Computed values

MACE-MPA-0 (machine-learned potential) gives Co2ZrGe2 (I4/mmm) (remark: without LO-TO splitting) a highest phonon wavenumber at q = 0 (without LO–TO splitting) of 294 1/cm. PBEsol predicts that Sc2Co2Si (Immm) (remark: without LO-TO splitting) has a highest phonon wavenumber at q = 0 (without LO–TO splitting) of 398 1/cm. MACE-MPA-0 (machine-learned potential) predicts that RbSnCl2I (P-1) (remark: without LO-TO splitting) has a highest phonon wavenumber at q = 0 (without LO–TO splitting) of 260 1/cm. PBEsol predicts that Ba2SrS3 (Immm) (remark: without LO-TO splitting) has a highest phonon wavenumber at q = 0 (without LO–TO splitting) of 212 1/cm. PET-OMat-S (machine-learned potential) predicts that Co8Pt3 (C2/m) (remark: without LO-TO splitting) has a highest phonon wavenumber at q = 0 (without LO–TO splitting) of 232 1/cm. PBEsol gives MnRh5Cu2 (I4/mmm) (remark: without LO-TO splitting) a highest phonon wavenumber at q = 0 (without LO–TO splitting) of 265 1/cm. PBEsol gives Sc5Ru4In (P4/mmm) (remark: without LO-TO splitting) a highest phonon wavenumber at q = 0 (without LO–TO splitting) of 316 1/cm. PBEsol predicts that Co2AgSn4 (R-3m) (remark: without LO-TO splitting) has a highest phonon wavenumber at q = 0 (without LO–TO splitting) of 213 1/cm. PET-OMat-S (machine-learned potential) predicts that Li2Ba2SbBi (P-6m2) (remark: without LO-TO splitting) has a highest phonon wavenumber at q = 0 (without LO–TO splitting) of 311 1/cm. PET-OMat-S (machine-learned potential) predicts that Zr2CrZn (P4/mmm) (remark: without LO-TO splitting) has a highest phonon wavenumber at q = 0 (without LO–TO splitting) of 216 1/cm. PBEsol gives Ba2Au6AgZn (C2/m) (remark: without LO-TO splitting) a highest phonon wavenumber at q = 0 (without LO–TO splitting) of 261 1/cm. PET-MAD-S 1.6+D3(BJ) (machine-learned potential) predicts that ThSe2Cl2 (C2/m) (remark: without LO-TO splitting) has a highest phonon wavenumber at q = 0 (without LO–TO splitting) of 290 1/cm. PBEsol predicts that VCr5 (Cmmm) (remark: without LO-TO splitting) has a highest phonon wavenumber at q = 0 (without LO–TO splitting) of 353 1/cm. PBEsol gives Ti5Ru4Al (P4/mmm) (remark: without LO-TO splitting) a highest phonon wavenumber at q = 0 (without LO–TO splitting) of 367 1/cm. PBEsol predicts that HfCoAl2 (Cmcm) (remark: without LO-TO splitting) has a highest phonon wavenumber at q = 0 (without LO–TO splitting) of 400 1/cm. SevenNet-0 (machine-learned potential) predicts that In2GaTe2Se (I4mm) (remark: without LO-TO splitting) has a highest phonon wavenumber at q = 0 (without LO–TO splitting) of 127 1/cm. PBEsol predicts that FeCo4Ni2 (R3m) (remark: without LO-TO splitting) has a highest phonon wavenumber at q = 0 (without LO–TO splitting) of 300 1/cm. PBEsol gives VMo4 (R-3m) (remark: without LO-TO splitting) a highest phonon wavenumber at q = 0 (without LO–TO splitting) of 272 1/cm. PET-OMat-S (machine-learned potential) gives Hf2Co4Ga3 (C2/m) (remark: without LO-TO splitting) a highest phonon wavenumber at q = 0 (without LO–TO splitting) of 259 1/cm. PET-OMat-S (machine-learned potential) predicts that Sc2Mn2CSi2 (I4/mmm) (remark: without LO-TO splitting) has a highest phonon wavenumber at q = 0 (without LO–TO splitting) of 624 1/cm. PBEsol gives Hf2Co2Zn (Immm) (remark: without LO-TO splitting) a highest phonon wavenumber at q = 0 (without LO–TO splitting) of 269 1/cm. r²SCAN gives MgZr4Zn (P4/mmm) (remark: doubtful: it relaxed to a cell whose proportions differ from the given one's by over 8%; without LO-TO splitting) a highest phonon wavenumber at q = 0 (without LO–TO splitting) of 229 1/cm. PET-OMat-S (machine-learned potential) predicts that Mg2HgZn2Se5 (R3m) (remark: without LO-TO splitting) has a highest phonon wavenumber at q = 0 (without LO–TO splitting) of 312 1/cm. PBEsol gives PdNi4 (I4/m) (remark: without LO-TO splitting) a highest phonon wavenumber at q = 0 (without LO–TO splitting) of 264 1/cm. SevenNet-l3i5 (machine-learned potential) gives K2CaSn2S4 (C2/m) (remark: without LO-TO splitting) a highest phonon wavenumber at q = 0 (without LO–TO splitting) of 292 1/cm. PBEsol gives VCu2 (P6/mmm) (remark: without LO-TO splitting) a highest phonon wavenumber at q = 0 (without LO–TO splitting) of 270 1/cm. MACE-MPA-0 (machine-learned potential) gives Co2Pd2Ni3 (R3m) (remark: without LO-TO splitting) a highest phonon wavenumber at q = 0 (without LO–TO splitting) of 254 1/cm. PBEsol gives K3H2F (Immm) (remark: without LO-TO splitting) a highest phonon wavenumber at q = 0 (without LO–TO splitting) of 689 1/cm. PBEsol gives HfNb11 (Cmmm) (remark: without LO-TO splitting) a highest phonon wavenumber at q = 0 (without LO–TO splitting) of 212 1/cm. PET-OMAD-S (machine-learned potential) predicts that RuGeSi (P4/nmm) (remark: without LO-TO splitting) has a highest phonon wavenumber at q = 0 (without LO–TO splitting) of 434 1/cm. EAM (force field) gives Ta4Mo3 (R3m) (remark: without LO-TO splitting) a highest phonon wavenumber at q = 0 (without LO–TO splitting) of 216 1/cm. MACE-MPA-0 (machine-learned potential) gives ZrMoO4 (I4_1/amd) (remark: without LO-TO splitting) a highest phonon wavenumber at q = 0 (without LO–TO splitting) of 629 1/cm.